DFT results

## volume diffusion of Cu in fcc Rh
RPBE results
remark: the same calculation in r2SCAN missed its lab check
Q (formation + migration): 3.21 eV

## cubic dysprosium oxide, Ru atom occupying a Dy lattice site, Wyckoff 8a site, 6-fold coordinated by O, mean neighbour distance 2.28 Å
hybrid DFT (HSE06) results
d$_{min}$(Ru–O), q = -1: 2.24 Å
displacement of Ru from the lattice site in charge state -1: 0.00 Å
d$_{min}$(Ru–O), q = -3: 2.16 Å
displacement of Ru from the lattice site in charge state -3: 1.11 Å

## Pd2Si (P-62m), Re migration by the interstitial mechanism
PBEsol on r²SCAN geometries results
remark: not checked against measurements
ΔE (true interstitial − most stable form, on a host atom's site): 0.02 eV

## interstitial H in non-crystalline In-W oxide of metal ratio In:W = 5:1, independent structural model 2 with 165 atoms
HSE06 (relaxed in HSE06) results
remark: a learned potential made the glass; the activation energy is too high, to judge by measurements on In-Ga-Zn oxides
minimax barrier for long-range diffusion starting at the lowest-energy site, charge state +1: 1.72 eV